Computed values

PBEsol predicts that a neutral Al vacancy in Ti4Fe5Al (space group P4/mmm, No. 123) (40-atom cell) has an electronic density of states near the Fermi level (within about 0.4 eV) of 0.830 states/eV per atom, a degree of spin polarisation around EF of -12.78 %, a total spin magnetic moment of the cell of 1.532 μ_B and a largest on-site spin moment of 0.220 μ_B.
HSEsol predicts that a (1 0 1)-oriented surface of MgScNi (space group P4/mmm, No. 123) (9.1 Å film) has a calculated energy gap of 0.00 eV.
r²SCAN gives Ni5Zn2As (space group I4/mmm, No. 139) a V/N of 11.4 Å³ per atom.
HSE06+D3(BJ) predicts that I substituting for Te (site 4 of 5) in HfSeTe (space group Cm) (1 in 10) has an electronic density of states near the Fermi level (within about 0.4 eV) of 0.197 states/eV per atom.
HISS gives Nb substituting for Hf (site 3 of 4) in Hf4SSe7 (space group Pm) (1 in 8) (remark: doubtful) a total spin magnetic moment of the cell of 1 μ_B and a largest on-site spin moment of 0.731 μ_B.
LDA predicts that substitutional Pb on the Sn site in Ba3TiSn2O9 (space group P-3m1, No. 164) (1 in 4) (remark: doubtful: it includes the strain energy of another functional's geometry) has a ΔE_sub of 2.94 eV.
mBEEF predicts that Ba2TaNbO6 (space group Fm-3m, No. 225) has an electronic density of states near the Fermi level (within about 0.4 eV) of 0.271 states/eV per atom.
r2SCAN+rVV10 predicts that substitutional Pb on the In site in L21 HfAu2In (1 in 8) has an electronic density of states near the Fermi level (within about 0.4 eV) of 0.322 states/eV per atom.
LDA gives the (11-20) surface of AgSn2Sb (space group R-3m) (4.2 Å film) (remark: doubtful: it includes the strain energy of another functional's geometry) a specific surface energy of 0.57 J m-2.
optB86b-vdW gives a (100)-oriented slab of IrPTe (about 10 Å thick (on the ordered crystal's own axes)) an E_vac − EF of 5.01 eV.
PBEsol predicts that a (11-20)-oriented surface of CaCu2Si (space group R-3m, No. 166) (6.1 Å film) has an electronic density of states near the Fermi level (within about 0.2 eV) of 0.456 states/eV per atom.
Stillinger-Weber (force field) gives CdHgSe2 (space group Cm) a V/N of 27.9 Å³ per atom.